{"compound": "TiPdCuIn (1 1 0)", "space_group": "F-43m", "system": "8.9 Å thin film", "method": "HSE06", "DOS within ~0.2 eV of EF [states/eV per atom]": 0.439}
{"compound": "Nb3B4", "space_group": "Immm", "system": "(100) surface, 4.7 Å film", "method": "PBEsol", "work function [eV]": 4.30, "experiment": "Nb3B4 (Immm): work function 3.88 eV (extrapolated to 0 K from linear high-temperature dependence)"}
{"compound": "Hf4ZrS8Te2", "system": "phosphorus substituting for sulfur (site 2 of 4) in a sheet, 1 of 24 replaced", "method": "HSE06", "remark": "doubtful", "substitution energy E_sub [eV]": 2.15}
{"compound": "Fe2Te", "space_group": "P-3m1", "system": "sheet, 1 layer thick", "method": "LDA", "DOS within ~0.2 eV of EF [states/eV per atom]": 0.815, "near-EF spin polarization [%]": 23.25, "largest local magnetic moment (spin contribution) [μB]": 2.030}
{"compound": "δ′-Ti2N (1 0 1)", "system": "14.9 Å thin film", "method": "HSE06", "work function [eV]": 2.72}
{"compound": "RhPd2Cu5 (1 0 0)", "space_group": "I4/mmm", "system": "9.5 Å thin film", "method": "HSE06", "DOS within ~0.2 eV of EF [states/eV per atom]": 0.401}
{"compound": "D019 Fe3Ga", "space_group": "P63/mmc", "system": "ruthenium substituting for iron, 1 of 18 replaced", "method": "PBEsol", "DOS within ~0.4 eV of EF [states/eV per atom]": 0.818, "near-EF spin polarization [%]": -3.25, "total magnetic moment per cell [μB]": 36.69, "largest local magnetic moment (spin contribution) [μB]": 2.242}
{"compound": "LaScZrPt2", "space_group": "F222", "method": "PET-OMat-S (machine-learned potential)", "mean atomic volume [Å³/atom]": 23.5}
{"compound": "PrNiGe2 (0 0 1)", "space_group": "Cmcm", "system": "4.2 Å thin film", "method": "PBEsol", "remark": "doubtful", "DOS within ~0.2 eV of EF [states/eV per atom]": 2.432}
{"compound": "Y2PTe", "space_group": "R-3m", "system": "neutral missing tellurium atom, 28-atom cell, chemical potentials of the pure elements", "method": "LDA", "remark": "doubtful: it includes the strain energy of another functional's geometry", "formation energy [eV]": 4.13}
{"compound": "Ba3ZrRu2O9", "space_group": "P63/mmc", "system": "manganese substituting for ruthenium, 1 of 4 replaced", "method": "r2SCAN", "near-EF spin polarization [%]": -68.86, "total magnetic moment per cell [μB]": 1, "largest local magnetic moment (spin contribution) [μB]": 2.595}
{"compound": "Au3Ag3Al2", "space_group": "P-62m", "method": "PBEsol", "lattice parameter a [angstrom]": 7.223, "unit-cell parameter c [angstrom]": 2.919, "crystallographic density Dx [g/cm³]": 12.19, "average nearest-neighbor distance [angstrom]": 2.719, "minimum distance between any two atoms [angstrom]": 2.651}
{"compound": "Mn2NiAl3", "space_group": "P4/mmm", "system": "(110) surface, 5.9 Å film", "method": "PBEsol+DMFT", "largest long-lived d-shell local moment in the paramagnetic state [μB]": 3.367, "maximum instantaneous local moment of a d shell [μB]": 3.533}
{"compound": "Ti5VRh6 (0 0 1)", "space_group": "Immm", "system": "18.1 Å thin film", "method": "r2SCAN+D3(BJ)", "surface energy per unit area [J/m²]": 2.82}
{"compound": "Fe4Co5", "space_group": "I4/mmm", "method": "PET-OMat-S (machine-learned potential)", "elastic tensor component C44 [GPa]": 122.4, "Hill-averaged Poisson ratio": 0.296, "polycrystalline longitudinal sound velocity [km/s]": 5.802, "aggregate shear-wave velocity VS [km/s]": 3.121, "Debye temperature ΘD from the average sound velocity [K]": 461.1}
{"compound": "Ag2CuAl", "space_group": "P2/m", "system": "neutral Cu vacancy, 32-atom cell", "method": "HSE06", "DOS within ~0.4 eV of EF [states/eV per atom]": 0.235}